First-principles data

NbO5Ta (#11), +3.38% shear strain between [100] and [010]
functional: PBEsol
hole conductivity effective mass (directional harmonic mean): 2.279 m_e
energy relative to the unstrained structure: 2.840 meV/atom
τ: 1.946 GPa

F2HfO2Pb (#160)
functional: WC
hole conductivity effective mass (directional harmonic mean): 3.089 m_e

InGa2AlO6 (Cm), +0.8% biaxial strain in the (001) plane
functional: PBEsol
remark: doubtful
hole conductivity effective mass (directional harmonic mean): 1.780 m_e

AgCl2Rb (#164)
functional: PBE
hole conductivity effective mass (directional harmonic mean): 1.654 m_e

beta-NaFeO2-type GeN2Zn, +1.5% shear strain between [001] and [010]
functional: PBEsol
hole conductivity effective mass (directional harmonic mean): 0.492 m_e
energy relative to the unstrained structure: 0.702 meV/atom
τ: 1.314 GPa

Ba2BiTaO6 (R-3), -2% uniaxial strain along [1-100]
functional: PBE
remark: doubtful: the cells may differ in a second way, such as a distortion that only some of them made, so their differences needn't come from the stated change
hole conductivity effective mass (directional harmonic mean): 0.436 m_e
energy relative to the unstrained structure: 0.100 meV/atom
tension-positive uniaxial stress: -1.191 GPa

AuP2SbSe6 (#5), on the lattice of AgP2SbSe6
functional: r2SCAN+D3(BJ)
remark: doubtful
hole conductivity effective mass (directional harmonic mean): 0.595 m_e

STe3Zn4 (#8)
functional: r2SCAN+rVV10
hole conductivity effective mass (directional harmonic mean): 0.287 m_e

H6MgTl2Zn (#225), +0.8% biaxial strain in the (110) plane
functional: LDA
remark: doubtful
hole conductivity effective mass (directional harmonic mean): 0.676 m_e

GaLiO2 (#123), +1.6% uniaxial strain along [001], other dimensions held
functional: PW91
hole conductivity effective mass (directional harmonic mean): 1.170 m_e

Ge2STe (#8)
functional: GLLB-SC
remark: doubtful
hole conductivity effective mass (directional harmonic mean): 0.089 m_e

NbO5V (#8), at 4 GPa
functional: PBE
hole conductivity effective mass (directional harmonic mean): 2.096 m_e

CdS6Zn5 (#156), +3% biaxial strain in the (0001) plane, other dimensions held
functional: PBEsol+D3
hole conductivity effective mass (directional harmonic mean): 0.524 m_e

HgS3Zn2 (#156), +1% biaxial strain in the (0001) plane
functional: SCAN
hole conductivity effective mass (directional harmonic mean): 0.405 m_e

BeCd2MgS4 (#156)
functional: PBE
hole conductivity effective mass (directional harmonic mean): 0.524 m_e

AlGaInN3 (#44), +2.4% biaxial strain in the (001) plane
functional: PBE
hole conductivity effective mass (directional harmonic mean): 0.332 m_e
energy relative to the unstrained structure: 8.959 meV/atom
average in-plane stress (σ_xx + σ_yy)/2 (tensile > 0): 4.567 GPa